Computed values

COH_ads on iridium (111) by r²SCAN+rVV10//rev-vdW-DF2 (remark: the same calculation in rev-vdW-DF2 missed its lab check) => formation energy relative to CH4(g), H2O(g) and H2(g) 0.82 eV
single Cl-for-O substitution in an amorphous oxide with cation composition In:Ga:Zn = 3:1:1, site: O, original neighbors: Zn 1.96 Å, Zn 2.06 Å, In 2.08 Å, Zn 2.14 Å, Fermi level: CBM, reference states: ½Cl2 and ½O2 by r2SCAN (remark: a learned potential made the glass; not checked against measurements; one site in one model) => E_form, charge state +1 0.76 eV
AlH(CH3) on Al-terminated RuAl(100) with 22.3 Ru atoms per nm² preadsorbed, A = 1.07 nm² by RPBE//rev-vdW-DF2 (remark: the same calculation in rev-vdW-DF2 missed its lab check on clean surfaces; a bond is so stretched that an adsorbate may be little more than its pieces; the program warned about an electronic state; the layer is metastable) => ΔE_f vs. Al(s) and CH4(g) -1.77 eV, weakening of adsorption relative to the clean surface (positive if weaker) -2.31 eV
MoC (P-6m2), neutral Mo vacancy, rich limits set by the pure elements or spontaneous vacancies, ignoring other compounds by PBEsol on r²SCAN geometries (remark: not checked against measurements) => energy of formation at Mo-rich chemical potentials 6.28 eV, energy of formation at C-rich chemical potentials 5.83 eV
RuCl(CO) on Ru(0001) by optB88-vdW//rev-vdW-DF2 (remark: the same calculation in rev-vdW-DF2 missed its lab check) => formation energy (reference states: Ru(s), CH4(g), H2O(g), HCl(g), H2(g)) 0.21 eV
CoO(CH2CHCH2)_ads on cobalt (0001) by RPBE//rev-vdW-DF2 (remark: the same calculation in rev-vdW-DF2 missed its lab check) => formation energy (reference phases: Co(s), CH4(g), H2O(g), H2(g)) 4.23 eV
CH_ads on rhodium (111) by r²SCAN+rVV10//rev-vdW-DF2 (remark: the same calculation in rev-vdW-DF2 missed its lab check; the slab's lower magnetic state isn't used) => E_f (vs. CH4(g), H2(g)) 0.60 eV
substitutional N on the O site in amorphous In-Zn-O (In:Zn = 1:1), fourfold oxygen site, In–O bonds of 2.08, 2.09, 2.26 and 2.33 Å before substitution, ε_F at the CBM, ½N2 and ½O2 as references by r2SCAN (remark: a learned potential made the glass; not checked against measurements, and a related check on crystals missed; a single hole may be bound too weakly; one site in one model) => E_form, charge state 0 5.17 eV
O vacancy in the near-interface region of amorphous HfO2 on a single WSe2 layer, depth 2.0 Å in a-HfO2 from interface 2, 3-fold Hf-coordinated site, E_F = E_V(1L-WSe2), O2 molecule as reference by r²SCAN+rVV10 (remark: one site in one model; a lower structure may be missing; not checked against measurements) => E_form(q = +2) 3.43 eV
N adatom on Si-terminated IrSi(011) (b < a < c setting) by optB88-vdW//rev-vdW-DF2 (remark: the same calculation in rev-vdW-DF2 missed its lab check) => E_f (vs. NH3(g), H2(g)) 1.48 eV
adsorbed CH3NC on Al/Ir-terminated IrAl(110) by r²SCAN+rVV10//rev-vdW-DF2 (remark: the same calculation in rev-vdW-DF2 missed its lab check) => formation energy relative to CH4(g), NH3(g) and H2(g) 2.40 eV
Rh(CH2CCH2)(CO)2/RhSi(011) (MnP-type, Si-terminated, axes b < a < c) by r²SCAN+rVV10//rev-vdW-DF2 (remark: the same calculation in rev-vdW-DF2 missed its lab check) => formation energy (reference phases: Rh(s), CH4(g), H2O(g), H2(g)) 5.65 eV
Mo(N(CH3)2) adsorbed on Mo(110) by RPBE//rev-vdW-DF2 (remark: the same calculation in rev-vdW-DF2 missed its lab check) => formation energy (reference phases: Mo(s), CH4(g), NH3(g), H2(g)) 2.88 eV
AlH3F_ads on tungsten (110) by optB88-vdW//rev-vdW-DF2 (remark: the same calculation in rev-vdW-DF2 missed its lab check) => formation energy referenced to solid Al and gas-phase HF and H2 -4.36 eV
SiBrI on Si-terminated tetragonal MoSi2(112) by RPBE//rev-vdW-DF2 (remark: the same calculation in rev-vdW-DF2 missed its lab check) => formation energy ΔE_f with respect to gaseous HBr, SiH4, HI and H2 -1.53 eV
adsorbed AlCl3I on Al/Sc-terminated Al3Sc(111) by optB88-vdW//rev-vdW-DF2 (remark: the same calculation in rev-vdW-DF2 missed its lab check) => formation energy (reference phases: Al(s), HCl(g), HI(g), H2(g)) -6.49 eV
chlorine incorporated in place of oxygen in the amorphous InGaZnO4 network, at an O site originally bonded to Ga at 1.93 Å, Zn at 1.95 Å, Ga at 1.97 Å, Fermi level at the conduction band minimum, against ½Cl2 and ½O2 by HSE06 (remark: a learned potential made the glass; not checked against measurements; one site in one model) => E_form, charge state +1 0.88 eV
N on O's site in amorphous In-Ga-Zn oxide (In:Ga:Zn = 2:1:3), mean over sites, Fermi level at the conduction band minimum, against ½N2 and ½O2 by r2SCAN (remark: a learned potential made the glass; not checked against measurements, and a related check on crystals missed) => E_form, charge state +1 5.14 eV, E_form, charge state -1 4.29 eV
CH2CHC adsorbed on Si-terminated ZrSi2(021) (axes c < a < b) by RPBE//rev-vdW-DF2 (remark: the same calculation in rev-vdW-DF2 missed its lab check) => E_f (vs. CH4(g), H2(g)) 3.90 eV
adsorbed Al(CH2CHCH2) on Al/Rh-terminated RhAl(110) by rev-vdW-DF2 (remark: this method missed its lab check) => formation energy referenced to solid Al and gas-phase CH4 and H2 1.63 eV
an O vacancy near the interface of amorphous Al2O3 on amorphous InGaZn4O7, 0.7 Å into the amorphous Al2O3 from interface 1, at a site bonded to 2 Al + 1 Zn, Fermi level at the VBM of amorphous InGaZn4O7, against O2 molecules by HISS (remark: one site in one model; includes a wider rearrangement of the stack; not checked against measurements) => E_form(q = +1) 2.93 eV, E_form(q = 0) 6.03 eV
oxygen interstitial (O_i) in amorphous In-Zn oxide with In:Zn = 2:1, at a site where it rests at charge 0 as a peroxide ion, with O bonded to In at 2.18 Å, In at 2.28 Å, In at 2.38 Å, In at 2.59 Å, and O bonded to In at 2.23 Å, In at 2.33 Å, In at 2.49 Å, Fermi level at the conduction band minimum, against ½O2 by DD-PBE0 (remark: a learned potential made the glass; not checked against measurements, and a related check on crystals missed; one site in one model) => E_form, charge state 0 1.07 eV, E_form, charge state -2 -0.84 eV
single N-for-O substitution in an amorphous oxide with cation composition In:Ga:Zn = 2:1:1, O site with Zn–O = 1.97 Å and In–O = 2.16, 2.18, 2.26 Å before defect formation, E_F = E_CBM, chemical potentials from ½N2 and ½O2 by DD-PBE0 (remark: a learned potential made the glass; not checked against measurements, and a related check on crystals missed; one site in one model) => E_form, charge state +1 6.34 eV, E_form, charge state -1 3.71 eV
Ti(C6H6) adsorbed on the Si-terminated C54-TiSi2(111) surface precovered with 17.6 Si atoms/nm², A = 1.82 nm² by optB88-vdW//rev-vdW-DF2 (remark: the same calculation in rev-vdW-DF2 missed its lab check on clean surfaces; the surface itself rearranges; the layer rearranges into a lower form than its reference; an adsorbed state may be short-lived; the layer is metastable) => formation energy referenced to solid Ti and gas-phase CH4 and H2 3.96 eV
Ta(HCl)(NH)Cl4_ad on N-term. ε-TaN(10-11) by RPBE//rev-vdW-DF2 (remark: the same calculation in rev-vdW-DF2 missed its lab check) => formation energy (reference phases: Ta(s), HCl(g), NH3(g), H2(g)) -4.42 eV
substitutional N on the O site in amorphous In-Ga-O (In:Ga = 1:2), O site, original bond lengths 1.82 Å (Ga), 2.10 Å (In), 2.21 Å (In), Fermi energy at the CBM, relative to ½N2 and ½O2 by r2SCAN (remark: a learned potential made the glass; not checked against measurements, and a related check on crystals missed; one site in one model) => E_form, charge state +1 6.00 eV, E_form, charge state -1 3.94 eV
CH2N on Al-terminated theta-phase CuAl2(001) with a preadsorbed nitrogen density of 8.2 × 10¹⁴ atoms/cm², A = 1.46 nm² by optB88-vdW//rev-vdW-DF2 (remark: the same calculation in rev-vdW-DF2 missed its lab check on clean surfaces; the surface itself rearranges; the layer rearranges into a higher form than its reference, and a lower one may exist; the search may have missed a lower arrangement of the layer; may include a further rebuilding of the surface) => formation energy relative to CH4(g), NH3(g) and H2(g) -0.16 eV, weakening of adsorption relative to the clean surface (positive if weaker) -0.51 eV
oxygen interstitial (O_i) in amorphous Ga-Zn oxide with Ga:Zn = 2:1, at a site where it rests at charge 0 as a peroxide ion, with O bonded to Ga at 1.89 Å, Zn at 2.10 Å, and O bonded to Ga at 1.95 Å, Zn at 2.16 Å, Zn at 2.22 Å, Fermi level at the conduction band minimum, against ½O2 by HISS (remark: a learned potential made the glass; not checked against measurements, and a related check on crystals missed; one site in one model; includes a lasting rearrangement of the glass) => E_form, charge state 0 1.03 eV, E_form, charge state -2 -3.10 eV
near-interface oxygen vacancy in a-HfO2/a-InGaZnO4, at a depth of 4.1 Å in amorphous InGaZnO4 from interface 2, with 1 Ga and 3 In nearest neighbors, E_F = E_VBM of a-InGaZnO4, relative to molecular O2 by HISS (remark: one site in one model; not checked against measurements) => E_form(q = +1) 0.93 eV, E_form(q = 0) 4.12 eV
substitutional Cl on the O site in amorphous In-Ga-O (In:Ga = 3:1), O site originally coordinated by two Ga (1.81, 1.99 Å) and one In (2.10 Å), Fermi level at the CBM, referenced to ½Cl2 and ½O2 by r2SCAN (remark: a learned potential made the glass; not checked against measurements; one site in one model; in a larger cell the conduction band may take its electrons; the ion has left its site, so it's more like an interstitial near a neutral vacancy) => E_form, charge state -1 3.25 eV
interstitial F in amorphous In-Ga-Zn oxide (In:Ga:Zn = 1:3:2), at a site where it rests at charge -1 as a fluoride ion, with F bonded to Zn at 2.07 Å, Ga at 2.09 Å, Zn at 2.24 Å, Fermi level at the conduction band minimum, against ½F2 by HSE06 (remark: a learned potential made the glass; not checked against measurements; one site in one model) => E_form, charge state -1 -3.53 eV
fluorine incorporated in place of oxygen in the amorphous Ga2O3 network, O site, pre-defect bonds to Ga of 1.83/1.93/1.95 Å, E_F = E_C, vs. ½F2 and ½O2 by r2SCAN (remark: a learned potential made the glass; not checked against measurements; one site in one model) => E_form, charge state +1 -0.06 eV, E_form, charge state -1 1.15 eV